Computed values

RPBE gives bcc nickel (remark: doubtful: it includes the strain energy of another functional's geometry) an E − E_fcc of 97.10 meV per atom.
DFT (PBE) gives hcp lithium (remark: doubtful: it includes the strain energy of another functional's geometry) an E − E_fcc of 0.41 meV per atom.